Simulation summary

AgCoNiF6 (P42nm) by PBE+U -> E_f -2.01 eV/atom
MgS2 (R-3m), started as R-3m by DFT-r2SCAN -> E_f -1.03 eV/atom